| Formula | Symmetry | Theory | Result |
|---|---|---|---|
| AuSbS | C2/m, #12 | r²SCAN | S-site bond length averaged over the 4 nearest neighbours 2.615 angstrom |
| RbKMgSnTe4 | P422 | GGA-PBEsol | heat of formation -0.72 eV per atom |